Simulation summary

Q: What does r2SCAN give for InGaZnO4 (space group R3m) doped with 3.1×10²¹ cm⁻³ Sn on 25% of the Ga sites (crystal with Ga and Zn in separate layers, periodic array of neutral dopants, at the undoped r2SCAN lattice, no spin-orbit coupling) (remark: not checked against measurements)?
A: The number of free electrons per dopant is 1.

Q: What does r2SCAN give for InGaZnO4 (space group R3m) doped with 1.4×10²¹ cm⁻³ Si on 11.1% of the Ga sites (crystal with Ga and Zn in separate layers, periodic array of neutral dopants, at the undoped r2SCAN lattice, no spin-orbit coupling) (remark: not checked against measurements)?
A: The number of free electrons per dopant is 1.

Q: What does r2SCAN give for heavily Ta-doped In2O3 (Ia-3) with 3.12% substitution on the In sublattice (9.5×10²⁰ cm⁻³) (periodic array of neutral dopants, site beside 6 O, at the undoped r2SCAN lattice, site symmetry 2, no spin-orbit coupling) (remark: not checked against measurements; another form is close in energy, and other methods may prefer it)?
A: The number of free electrons per dopant is 2.

Q: What does LAK on r2SCAN geometries give for β-phase Ga2O3 (C2/m) at a doping level of 3.2×10²¹ cm⁻³ (Ta substituting for 8.33% of the Ga atoms) (periodic array of neutral dopants, site beside 6 O, at the undoped r2SCAN lattice, no spin-orbit coupling) (remark: not checked against measurements; one dopant per cell can't show mixed charge states; dopant states pin the Fermi level, so the carrier count is an estimate)?
A: The number of free electrons per dopant is 0.62.

Q: What does TASK on r2SCAN geometries give for InGaZnO4 (space group R3m) doped with 3.1×10²¹ cm⁻³ La on 25% of the Zn sites (crystal with Ga and Zn in separate layers, periodic array of neutral dopants, at the undoped r2SCAN lattice, no spin-orbit coupling) (remark: not checked against measurements)?
A: The number of free electrons per dopant is 1.

Q: What does HSE06 on r2SCAN geometries give for Si3Ge (P-4m2) with As on 2.08% of the Si sites (7.5×10²⁰ cm⁻³) (ordered alloy, periodic array of neutral dopants, site beside 2 Si and 2 Ge, at the undoped r2SCAN lattice, site symmetry mm2, no spin-orbit coupling) (remark: not checked against measurements; another form is close in energy, and other methods may prefer it)?
A: The number of free electrons per dopant is 1.

Q: What does LAK on r2SCAN geometries give for heavily doped GaAs (F-43m) with 3.7% substitution of As by Se ([Se] = 8.1×10²⁰ cm⁻³) (periodic array of neutral dopants, at the undoped r2SCAN lattice, no spin-orbit coupling) (remark: not checked against measurements)?
A: The number of free electrons per dopant is 1.

Q: What does r2SCAN give for 3C-SiC (F-43m) with P on 3.12% of the C sites (1.5×10²¹ cm⁻³) (periodic array of neutral dopants, at the undoped r2SCAN lattice, no spin-orbit coupling) (remark: not checked against measurements)?
A: The number of free electrons per dopant is 1.

Task: estimate the LAK on r2SCAN geometries result for β-phase Ga2O3 (C2/m) at a doping level of 1.6×10²¹ cm⁻³ (Nb substituting for 4.17% of the Ga atoms) (periodic array of neutral dopants, site beside 6 O, at the undoped r2SCAN lattice, site symmetry m, no spin-orbit coupling) (remark: not checked against measurements; one dopant per cell can't show mixed charge states; dopant states pin the Fermi level, so the carrier count is an estimate).
Answer: number of free electrons per dopant 0.25

Q: What does LAK on r2SCAN geometries give for In2O3 (Ia-3) with Sb on 3.12% of the In sites (9.5×10²⁰ cm⁻³) (periodic array of neutral dopants, site beside 6 O, at the undoped r2SCAN lattice, site symmetry -3, no spin-orbit coupling) (remark: not checked against measurements; another form is close in energy, and other methods may prefer it; one dopant per cell can't show mixed charge states)?
A: The number of free electrons per dopant is 2.

Task: estimate the HSE06 on r2SCAN geometries result for tetragonal SnO2 (P42/mnm) doped with 8.6×10²⁰ cm⁻³ Ta (3.12% of the Sn sites) (periodic array of neutral dopants, at the undoped r2SCAN lattice, no spin-orbit coupling) (remark: not checked against measurements).
Answer: number of free electrons per dopant 1 and calculated band gap of the undoped host 2.827 eV

Q: What does TASK on r2SCAN geometries give for InGaZnO4 (R3m) with Ti on 6.25% of the Zn sites (7.7×10²⁰ cm⁻³) (crystal with Ga and Zn in separate layers, periodic array of neutral dopants, at the undoped r2SCAN lattice, no spin-orbit coupling) (remark: not checked against measurements)?
A: The number of free electrons per dopant is 2.

Task: estimate the LAK on r2SCAN geometries result for tetragonal SnO2 (P42/mnm) doped with 8.6×10²⁰ cm⁻³ W (3.12% of the Sn sites) (periodic array of neutral dopants, at the undoped r2SCAN lattice, no spin-orbit coupling) (remark: not checked against measurements; one dopant per cell can't show mixed charge states).
Answer: number of free electrons per dopant 1

Q: What does r2SCAN give for Si-substituted InP (F-43m, In-site dopant fraction 6.25%, dopant concentration 1.2×10²¹ cm⁻³) (periodic array of neutral dopants, at the undoped r2SCAN+rVV10 lattice, no spin-orbit coupling) (remark: not checked against measurements)?
A: The number of free electrons per dopant is 1.

Q: What does TASK on r2SCAN geometries give for InGaZnO4 (space group R3m) doped with 3.1×10²¹ cm⁻³ Sn on 25% of the In sites (crystal with Ga and Zn in separate layers, periodic array of neutral dopants, at the undoped r2SCAN lattice, no spin-orbit coupling) (remark: not checked against measurements)?
A: The number of free electrons per dopant is 1.

Task: estimate the r2SCAN result for hexagonal ZnO (P63mc) with Si substituting for 6.25% of the Zn atoms (2.6×10²¹ cm⁻³) (periodic array of neutral dopants, at the undoped r2SCAN lattice, no spin-orbit coupling) (remark: not checked against measurements).
Answer: number of free electrons per dopant 2

Task: estimate the r2SCAN result for InGaZnO4 (R3m) with Si on 11.1% of the In sites (1.4×10²¹ cm⁻³) (crystal with Ga and Zn in separate layers, periodic array of neutral dopants, at the undoped r2SCAN lattice, no spin-orbit coupling) (remark: not checked against measurements).
Answer: number of free electrons per dopant 1

Task: estimate the r2SCAN result for crystalline InGaZnO4 (R3m) containing 7.7×10²⁰ cm⁻³ of substitutional Si on 6.25% of the Zn positions (crystal with Ga and Zn in separate layers, periodic array of neutral dopants, at the undoped r2SCAN lattice, site symmetry m, no spin-orbit coupling) (remark: not checked against measurements).
Answer: number of free electrons per dopant 2

Task: estimate the HSE06 on r2SCAN geometries result for Ge (Fd-3m) with Te on 3.12% of the Ge sites (1.4×10²¹ cm⁻³) (periodic array of neutral dopants, at the undoped r2SCAN lattice, no spin-orbit coupling, conduction band edge taken at L) (remark: not checked against measurements).
Answer: number of free electrons per dopant 2

Task: estimate the TASK on r2SCAN geometries result for W-doped SnO2 (P42/mnm, 4.17% of Sn sites substituted, 1.1×10²¹ cm⁻³) (periodic array of neutral dopants, at the undoped r2SCAN lattice, no spin-orbit coupling) (remark: not checked against measurements; one dopant per cell can't show mixed charge states; dopant states pin the Fermi level, so the carrier count is an estimate).
Answer: number of free electrons per dopant 0.43

Task: estimate the LAK on r2SCAN geometries result for In2O3 (Ia-3) at a substitutional H doping level of 1.9×10²¹/cm³ (4.17% of O positions) (periodic array of neutral dopants, at the undoped r2SCAN lattice, no spin-orbit coupling) (remark: not checked against measurements).
Answer: number of free electrons per dopant 1

Task: estimate the HSE06 on r2SCAN geometries result for SiGe (F-43m) with Bi on 1.56% of the Si sites (3.7×10²⁰ cm⁻³) (ordered alloy, periodic array of neutral dopants, at the undoped r2SCAN lattice, no spin-orbit coupling) (remark: not checked against measurements).
Answer: number of free electrons per dopant 1 and calculated band gap of the undoped host 1.092 eV

Q: What does HSE06 on r2SCAN geometries give for Ge (Fd-3m) with P on 1.85% of the Ge sites (8.1×10²⁰ cm⁻³) (periodic array of neutral dopants, at the undoped r2SCAN lattice, no spin-orbit coupling, conduction band edge taken at L) (remark: not checked against measurements)?
A: The number of free electrons per dopant is 1.

Task: estimate the r2SCAN result for heavily doped SiGe (F-43m) with 3.12% substitution of Si by Sb ([Sb] = 7.3×10²⁰ cm⁻³) (ordered alloy, periodic array of neutral dopants, at the undoped r2SCAN lattice, no spin-orbit coupling) (remark: not checked against measurements).
Answer: number of free electrons per dopant 1